Q: What does DD-r²SCAN give for an O interstitial defect next to a substitutional Al impurity (O(i)–Al(Si)) in Si-I (spin magnetic moments of 1 and 0 μB in charge states 0 and -1, respectively) (remark: one charge is never the lowest (negative U))?
A: The transition level above valence band (0/-1) is 0.20 eV and the transition level below conduction band (0/-1) is 0.95 eV.

Task: estimate the transition-state theory with Eckart tunneling on PBE0-D3(BJ)//ωB97X-D3(BJ) result for the bimolecular oxidative-addition reaction between PtCl2(CO)(g) and Cl2(g) producing PtCl4(CO)(g) (remark: the same calculation in ωB97M-V missed its lab check on rates; spin-contaminated; may be far slower at low pressure).
Answer: log10 of the rate constant in cm³ molecule⁻¹ s⁻¹ (100 °C, high-pressure limit) -17.6, log10 of the rate constant in cm³ molecule⁻¹ s⁻¹ (200 °C, high-pressure limit) -16.8, log10 of the rate constant in cm³ molecule⁻¹ s⁻¹ (300 °C, high-pressure limit) -16.3 and log10 of the rate constant in cm³ molecule⁻¹ s⁻¹ (400 °C, high-pressure limit) -15.9

Q: What does HSE06 on r²SCAN geometries give for an O atom (bonded to 1 In and 3 Zn; 2.52 Å from the defect) at interstitial H (charge -1; as a hydroxyl; nearest metals Zn at 2.3 Å, Zn at 2.4 Å, Zn at 2.5 Å, Zn at 2.5 Å and Zn at 2.5 Å) in In-Zn-O in the amorphous phase (In:Zn at. ratio 1:3) (remark: such values missed their lab check; a learned potential made the glass; it may ionize in a larger cell; metals trap two of the electrons, and in HSE06 such forms are almost never as stable as charge +1)?
A: The quadrupole coupling C_Q of ¹⁷O is 1.85 MHz.

Task: estimate the r²SCAN+rVV10 result for a cluster of 5 palladium atoms on an octahedrally coordinated (1T) HfS2 monolayer (lowest-energy structure found, unreacted with the surface) (remark: this method missed its lab check; rests on an intact structure that is metastable against reacting with the surface).
Answer: energy to split into adsorbed clusters of 3 and 2 atoms 0.00 eV

Q: What does harmonic transition-state theory on optB88-vdW//rev-vdW-DF2 give for I atom transfer from adsorbed AlClI to the Al-terminated Ni2Al3(10-11) surface, leaving AlCl* (remark: the same calculation in rev-vdW-DF2 missed its lab check on barriers)?
A: The log10 of the forward rate constant in s⁻¹ (200 °C) is 10.3, the log10 of the forward rate constant in s⁻¹ (300 °C) is 10.6, the log10 of the forward rate constant in s⁻¹ (400 °C) is 10.9 and the log10 of the backward rate constant in s⁻¹ (300 °C, per site at unit coverages) is 6.1.

Task: estimate the ωB97M-V/SMD//B3LYP-D4 result for the aqueous oxidation of the Si-P bond of SiH2(OH)-PH2 (a cluster model of phosphorus-doped silicon) by H2O2 with HCl (3 extra explicit H2O, preassociated etchant at 1 mol/L, multistep oxidation) (remark: this method missed its lab check).
Answer: Gibbs energy of the reactant complex relative to the separated reactants (25 °C) 19.7 kJ/mol, Gibbs energy of the first transition state relative to the separated reactants (Si-O forms and 2 H transfers, 25 °C) 57.0 kJ/mol, Gibbs energy of the intermediate relative to the separated reactants (adduct, 25 °C) 47.5 kJ/mol, Gibbs energy of the second transition state relative to the separated reactants (P-O forms, Si-P breaks, O-O breaks and H transfer, 25 °C) 98.8 kJ/mol and Gibbs energy of the product complex relative to the separated reactants (25 °C) -409.0 kJ/mol

Q: What does ωB97M-V/SMD//B3LYP-D4 give for the aqueous cleavage of the Si-Si bond of SiH2-Si on an edge of a ten-atom cage cut from silicon and capped with H, as on a (100) face (a cluster model of silicon) by acid hydrolysis with H3O⁺ (microsolvated by 3 additional H2O, c(etchant) = 1 mol/L, direct path without an adduct) (remark: this method missed its lab check; probably too high, as the hydronium must stay beside the bond)?
A: The Gibbs energy barrier at 25 °C (largest rise from the reactants or any minimum reached first) is 170.2 kJ/mol, the log10 of the Eyring rate per bond in s⁻¹ (25 °C, 1 mol/L of etchant) is -17.0 and the log10 of the second-order Eyring rate constant per bond in L mol⁻¹ s⁻¹ (25 °C, dilute limit) is -17.0.

Task: estimate the r²SCAN+rVV10 result for the band of the antisymmetric deformation of CH3 bonded to three Ru (2 modes per cell) at the reacting site after the step GaMe3 → GaMe2* + Me* on bare Ru(0001) surface (A_cell = 1.0 nm²) (remark: such values missed their lab check in r2SCAN+rVV10; the product may have lower forms).
Answer: harmonic wavenumber (intensity-weighted mean) 1316 cm-1 and harmonic wavenumber with D in place of H 956 cm-1

Task: estimate the G0W0@ωB97X-D3(BJ)//ωB97X-D3(BJ) result for gaseous Ir(dmae) (name: (2-dimethylaminoethoxo)iridium) (remark: not checked against measurements).
Answer: binding energy of occupied level 7 (counted from the highest, with levels of like energy grouped) 12.0 eV, binding energy of occupied level 8 (counted from the highest, with levels of like energy grouped) 13.1 eV, binding energy of occupied level 9 (counted from the highest, with levels of like energy grouped) 13.3 eV, binding energy of occupied level 10 (counted from the highest, with levels of like energy grouped) 13.8 eV, binding energy of occupied level 11 (counted from the highest, with levels of like energy grouped) 14.0 eV and binding energy of occupied level 12 (counted from the highest, with levels of like energy grouped) 14.7 eV

Q: What does DFT (PBEsol) give for Ca-doped polar orthorhombic ZrO2 (Pca2₁) with Ca on 6.25% of cation sites and charge-compensating vacancies on 3.12% of O sites ((111) film, 0% biaxial strain, Zr30Ca2O62 SQS cell, single domain, axis 1 = long axis, axis 3 ∥ P (fluorite reference)) (remark: not checked against measurements; the polar phase is strongly distorted)?
A: The elastic constant C44 is 66 GPa, the elastic constant C55 is 57 GPa and the elastic constant C66 is 78 GPa.

Q: What does r²SCAN on HSE06 geometries give for W on Hf's site next to interstitial O in monoclinic HfO2 (space group P21/c) (charge +1, spin 1/2, about C1 symmetry, nucleus: Hf with 7 O at 2.05 to 2.27 Å, 3.05 Å from the atom with the most spin) (remark: this charge is never the stable one)?
A: The net spin on the atom (in its Voronoi cell) is -0.008 electrons.

Task: estimate the HSE06 hybrid DFT result for a Si vacancy with 2 N in place of 2 C beside it near the interface of SiO2 on the polar faces of 4H-SiC (in the 4H-SiC, 3.2 Å away from interface 1 with SiO2, Si face (0001)) (remark: one site in one model).
Answer: net spin moment (charge state -2) 0.00 μB

Task: estimate the harmonic transition-state theory on rev-vdW-DF2 result for the reaction AlCl3* → AlCl2* + Cl* on Al/Rh-terminated RhAl(110) precovered with 5.9 Cl per nm² (lateral cell area: 1.01 nm²) (remark: this method missed its lab check on clean surfaces' barriers; an adsorbed state may be short-lived; the saddle has no imaginary mode on a rigid slab; the layer rearranges into a higher form than its reference, and a lower one may exist; may be too fast, as any rise to the separated fragments isn't counted).
Answer: log10 of the forward rate constant in s⁻¹ (200 °C) 7.8, log10 of the forward rate constant in s⁻¹ (300 °C) 8.7 and log10 of the forward rate constant in s⁻¹ (400 °C) 9.3

Task: estimate the HSE06-D3(BJ)//r²SCAN+rVV10 result for the reaction La* + 3 Cl* + 3 HNMe2(g) → La vacancy + La(NMe2)3(g) + 3 HCl(g) at a top La atom (originally bonded to 8 Cl) on LaCl3(10-10) (A = 1.96 nm² per surface cell) (remark: r2SCAN+rVV10 missed its lab check on which materials etch).
Answer: overall reaction energy per atom removed 9.50 eV

Task: estimate the r²SCAN on r²SCAN+rVV10 geometries result for a surface Zr atom (bonded to 6 O, and to O of the adsorbate; 1.3 Å below the adsorbate-free surface's top heavy atom) beside intact adsorbed CO2 on ZrO2(-111) (monoclinic, clean surface) (adsorbed at a surface density of 0.75 × 10¹⁴ per cm²).
Answer: Bader charge of Zr (ground state) 2.66 e and Bader charge of Zr (with the core hole, counting its charge) 2.70 e

Task: estimate the RPBE result for Na/Cu(111) (single adatom) (remark: the same calculation in r2SCAN+rVV10 missed its lab check on barriers; a barrier under about 0.01 eV isn't resolved).
Answer: hopping diffusion barrier in the easiest direction 0.006 eV

Task: estimate the ωB97M-V/SMD//B3LYP-D4 result for the aqueous oxidation of the Ge-H bond of Ge(SiH3)3-H (a cluster model of SiGe) by ClO⁻ (3 further explicit waters, etchant at 1 mol/L, one-step oxidation) (remark: this method missed its lab check; B3LYP-D4 and ωB97M-V disagree, so the saddle may be misplaced; only the oxidant's O transfer was searched, and its Cl transfer may be much faster; ωB97M-V's barriers for Ge and SiGe are far above those from measured etch rates).
Answer: Gibbs energy barrier at 25 °C (largest rise from the reactants or any minimum reached first) 113.1 kJ/mol, log10 of the Eyring rate per bond in s⁻¹ (25 °C, 1 mol/L of etchant) -7.0 and log10 of the second-order Eyring rate constant per bond in L mol⁻¹ s⁻¹ (25 °C, dilute limit) -7.0

Q: What does TASK give for near-interface Al vacancy in Al2O3/Al0.25Ga0.75N(0001) (3.4 Å into the Al0.25Ga0.75N from interface 1 (Ga-face (0001) Al0.25Ga0.75N against Al2O3), site bonded to 4 N) (remark: one site in one model; the defect moves or rebonds away from this site; a broken-symmetry spin state; the same calculation in HSE06 missed its lab check)?
A: The transition level above valence band of Al0.25Ga0.75N (+3/+1) is 0.29 eV.

Q: What does DFT-LDA give for tetragonal (P42/nmc) HfO2 with Ho on 12.5% of the cation sites and compensating vacancies on 3.12% of the O sites (stress-free, one quasi-random Hf28Ho4O62 cell) (remark: not checked against measurements; the tetragonal cell is distorted, and is tetragonal only on average)?
A: The shortest edge of the pseudocubic cell is 5.053 Å, the middle edge of the pseudocubic cell is 5.055 Å and the longest edge of the pseudocubic cell is 5.070 Å.

Q: What does LAK ΔSCF on r²SCAN geometries give for a Ti atom (bonded to 3 O at 1.90 to 2.24 Å and 4 N at 2.01 to 2.64 Å; bonded to the added O; 0.5 Å outside the electrode's outer plane) at O on N's site (in the electrode's outer plane) in a stack of TiN(001)/amorphous ZrO2/TiN(001) with an excess of 5.2 O atoms nm⁻² (remark: atoms' shifts narrowly missed their lab check; one small model of the interface)?
A: The core-level Ti 2p binding-energy shift (relative to the same atom without the defect) is 0.07 eV.

Task: estimate the HSE06-D3(BJ)//r²SCAN+rVV10 result for the ligand transfer F* + SiCl2(CH3)2 → Cl* + SiFCl(CH3)2, which hands Cl to a top Si atom (originally bonded to 3 N and 1 F) on (0001) face of beta-Si3N4 bearing 6.0 fluorine atoms and 6.0 NH per square nanometer (A = 1.50 nm² per surface cell) (remark: not checked against measurements).
Answer: adsorption energy before reaction (negative if bound) -0.49 eV, reaction energy (from the separated reactants to the separated products) 0.11 eV, reaction energy (from the separated reactants to the adsorbed products, before desorption) -0.44 eV and desorption energy of the gaseous product 0.55 eV

Task: estimate the RPBE-D3//r²SCAN+rVV10 result for SiH3(NMe2) adsorbed on bare 4H-SiC(11-20) (molecular adsorption, coverage 0.93 nm⁻²) (remark: the same calculation in r2SCAN+rVV10 missed its lab check; at best metastable, as a reacted form is lower in r2SCAN+rVV10).
Answer: adsorption energy (negative if bound) -1.51 eV

Q: What does r2SCAN meta-GGA give for the 11 O atoms (those within 4 Å of the defect) at interstitial H (charge -1; as H on metal; nearest metals In at 1.7 Å, In at 2.3 Å, Ga at 3.0 Å, In at 3.1 Å and Ga at 3.1 Å) in amorphous In-Ga oxide (In:Ga = 1:2) (remark: not checked against measurements; a learned potential made the glass; usually not the lowest form at this charge; without the cell's charged background, about 0.2 eV higher per unit of positive charge)?
A: The mean initial-state O 1s binding-energy shift (relative to the same atoms without the defect) is -0.07 eV.

Q: What does DD-PBE0 give for one H sitting in an O vacancy of amorphous In-Ti oxide having In:Ti = 5:1 (EF = CBM, chemical-potential references ½O2, ½H2) (remark: a learned potential made the glass; not checked against measurements; single trapped electrons weren't searched, and may be lower in hybrids; some of its traps are shallow in r2SCAN, and may ionise in a larger cell; at some sites another trap is over 1 eV lower)?
A: The standard deviation over sites of the formation energy (charge -1) is 0.76 eV.

Task: estimate the HSE06-D3(BJ)//r²SCAN+rVV10 result for the reaction O-H* + GaMe3 → O-GaMe2* + CH4 (first ligand exchange) on amorphous InGaZnO4 with 6.9 × 10¹⁴ OH groups/cm² (lateral cell size 1.16 nm²) (remark: one patch of a glass that a learned potential made).
Answer: lowest unoccupied level of the slab (after the step, with any gaseous product gone, relative to vacuum) -3.87 eV

Task: estimate the PBE0-D3(BJ)/SMD//B3LYP-D4 result for the aqueous cleavage of the Si-O bond of SiF-O at a corner of the prism Si6O9, on the edge between its two triangles, whose other corners bear H (a cluster model of SiO2) by water (in neat water with 3 additional explicit waters, associative route) (remark: this method missed its lab check; the change with temperature is unreliable).
Answer: log10 of the Eyring rate per bond in s⁻¹ (80 °C, in pure water) 2.3 and log10 of the Eyring rate per bond in s⁻¹ (160 °C, in pure water) 2.7

Q: What does PBE0-D3(BJ)//ωB97X-D3(BJ) give for the gas-phase protolysis PtH(CH3)2Cp + H2 → PtH2(CH3)Cp + CH4 (remark: the same calculation in ωB97M-V missed its lab check on activation energies; part of the path wasn't followed, so the barrier may be higher)?
A: The activation enthalpy at 298 K (from separated reactants, singlet path) is 172.6 kJ/mol.

Task: estimate the r²SCAN on HSE06 geometries result for a N dopant on an O site next to a La dopant on a Zr site (N(O)–La(Zr)) in zircon (ZrSiO4) (charge 0, spin 1, about Cs symmetry, nucleus: Zr with 7 O at 2.05 to 2.30 Å and 1 N at 2.29 Å, 2.29 Å from the atom with the most spin) (remark: the ground state is unsure).
Answer: quadrupole coupling eQVzz/h of ⁹¹Zr -20.5 MHz and net spin on the atom (in its Voronoi cell) -0.022 electrons

Q: What does RPBE give for 6-atom Mn nucleus on a Mo(110) substrate (lowest-energy structure found, unreacted with the surface) (remark: the same calculation in r2SCAN+rVV10 missed its lab check)?
A: The binding energy per atom against isolated adatoms (positive if bound) is 0.30 eV, the energy to detach one atom as an isolated adatom is 0.46 eV, the binding energy per atom against free atoms (positive if bound) is 3.15 eV, the energy to split into adsorbed clusters of 4 and 2 atoms is 0.63 eV and the energy to split into adsorbed clusters of 3 and 3 atoms is 0.71 eV.

Task: estimate the r2SCAN meta-GGA result for an In atom (with a share of the trapped electrons; neighbours O at 2.20, 2.24, 2.25 and 2.26 Å; nearest metal In at 2.98 Å; 2.81 Å from the defect) at interstitial H (charge -1; as a hydroxyl; nearest metals Zn at 2.5 Å, Zn at 2.7 Å, In at 2.8 Å, In at 2.8 Å and In at 2.9 Å) in amorphous In-Zn oxide (In:Zn = 5:1) (remark: such values missed their lab check, which had only other elements; a learned potential made the glass; it may ionize in a larger cell; metals trap two of the electrons, and in HSE06 such forms are almost never as stable as charge +1).
Answer: quadrupole coupling C_Q of ¹¹⁵In 122 MHz and field-gradient asymmetry η 0.89

Task: estimate the TASK on r²SCAN geometries result for InAlP2 (space group P-4m2) with 12.5% of the Al atoms replaced by Mg (1.4×10²¹ cm⁻³) (long-range-ordered alloy, regularly spaced neutral dopants, constrained to the pristine r2SCAN cell, no SO coupling) (remark: not checked against measurements).
Answer: shift of the valence band edge on doping (aligned at the host's cores) 0.068 eV, spectral weight kept by the valence band edge 97 %, share of the valence band edge on Mg 0.4 %, shift of the conduction band edge on doping (aligned at the host's cores) 0.082 eV, spectral weight kept by the conduction band edge 97 % and share of the conduction band edge on Mg 0.5 %

Task: estimate the LAK on r²SCAN geometries result for an O atom (bonded to 4 In at 2.13 to 2.29 Å) (the lower in coupling of 2 such) in amorphous In2O3 (a-In2O3) (defect-free quenched configuration #7) (remark: such values missed their lab check; a learned potential made the glass).
Answer: quadrupole coupling C_Q of ¹⁷O -1.94 MHz